| crystal | symmetry | system | theory | remark | electronic density of states near the Fermi level (within about 0.2 eV) [states/eV per atom] |
|---|---|---|---|---|---|
| BaRh2In5 | - | (010) film, about 8 Å thick (on the ordered crystal's own axes), with Mg for the outermost In | r2SCAN meta-GGA | doubtful | 0.606 |
| Y6RuSb2(10-10) | P-62m | 7.0 Å film | r2SCAN meta-GGA | - | 1.094 |